Simulation summary

When BiIrS in Pca2_1 (no spin) is calculated with r2SCAN+rVV10, the formation energy per atom is -0.34 eV per atom. When Sb2O3 in Pna2_1 is calculated with DFT (PBE), the formation energy per atom is -1.22 eV per atom. Experimentally, Sb2O3 (phase not stated) has a formation enthalpy of -705.48 kJ/mol (298 K). When MnO in P6_3mc is calculated with r2SCAN+U, the formation energy per atom is -1.95 eV per atom. Measurements on MnO (manganosite, Fm-3m) find a formation enthalpy of -385.22 kJ/mol (298 K, calorimetry). When UAu2Si2 in I4/mmm is calculated with DFT (r2SCAN), the formation energy per atom is -0.40 eV per atom.